SrCu2SiSe4 (#121)
functional: DFT-HSE06
calculated band gap: 1.70 eV

La2PbSb3Se2 (#12)
functional: r2SCAN+rVV10
calculated band gap: 0.00 eV

Ti3Ru6AlSi2 (Immm)
functional: DFT-r2SCAN
calculated band gap: 0.00 eV

TlAgMgCdSe4 (#156)
functional: DFT-HSE06
calculated band gap: 0.20 eV

Li6CdGe3Te2Se4S4 (#5)
functional: DFT-HSE06
calculated band gap: 2.72 eV

Bi2CoIrSe2 (#4)
functional: DFT-HSE06
calculated band gap: 0.87 eV

lithium tetrasilicate (Li2Si4O9) (#14)
functional: DFT-HSE06
calculated band gap: 7.25 eV

Ni2Zn3Sn2 (P63/mmc)
functional: DFT-r2SCAN
calculated band gap: 0.00 eV

Ba2ZnO2Te (P4/mbm)
functional: DFT-HSE06
calculated band gap: 2.10 eV

Sr3AsCl3 (#221)
functional: DFT-HSE06
calculated band gap: 2.42 eV

Cd2Zn2PSeSBr (#4)
functional: DFT-HSE06
calculated band gap: 2.24 eV

ScAsS (#129)
functional: DFT-HSE06
calculated band gap: 0.00 eV

LuAgSe2 (#62)
functional: DFT-r2SCAN
calculated band gap: 2.14 eV

phosphorus trioxide (P2O3) (#4)
functional: DFT-HSE06
calculated band gap: 1.87 eV

TaAsO4 (#9)
functional: DFT-HSE06
calculated band gap: 4.13 eV

Zn2PtO4 (#74)
functional: DFT-HSE06
calculated band gap: 2.40 eV

Zn2Be4SeS5 (#8), start: r²SCAN
functional: GW (G₀W₀@r2SCAN)
calculated band gap: 4.40 eV

Ta2NbB6 (#191)
functional: DFT-PBEsol
calculated band gap: 0.00 eV

LiGdAg15Al7B8O32 (#1)
functional: DFT-r2SCAN
calculated band gap: 1.19 eV

La2BiTaO7 (#63)
functional: DFT-HSE06
calculated band gap: 3.54 eV

Sb3(AsN2)(N3)8 (#2)
functional: G0W0 with spin-orbit coupling
calculated band gap: 2.96 eV

Ca9Sb2(BO3)3As (#194)
functional: DFT-HSE06
calculated band gap: 2.85 eV

orthorhombic barium disilicate
functional: DFT-HSE06
calculated band gap: 6.67 eV

SrCaPb2O6 (Pmn21)
functional: DFT-HSE06
calculated band gap: 1.55 eV

AgIn8GaAl6O24 (P3m1)
functional: r2SCANh
calculated band gap: 1.35 eV

NaTh2Ga2Ge2N2 (P-3m1)
functional: DFT-r2SCAN
calculated band gap: 0.00 eV

Cd(SH)Cl (#186)
functional: G0W0 with spin-orbit coupling
calculated band gap: 4.35 eV

Hf16Zr8Ge7RuO64 (#111)
functional: DFT-HSE06
calculated band gap: 3.41 eV

SrCu7Mn4GaGe3Se16 (#1)
functional: DFT-HSE06
calculated band gap: 1.27 eV

Ca15BeO16 (F-43m)
functional: r2SCAN0
calculated band gap: 6.67 eV

BiMg16Sb7N24 (#6)
functional: r2SCANh
calculated band gap: 2.45 eV

Hf7TeO16 (#1)
functional: DFT-HSE06
calculated band gap: 4.26 eV